According to SCAN, PtPdSn8 intermetallic (space group C222, orthorhombic) (uniaxially strained by -1% along [100]) has a N(E) within ~0.2 eV of EF of 0.329 states/eV per atom. At the PET-OMat-S (machine-learned potential) level, PbSiGe2 (space group R3m, rhombohedral) (uniaxially strained by -1% along [1-100]) shows a V/N of 27.2 Å³/atom.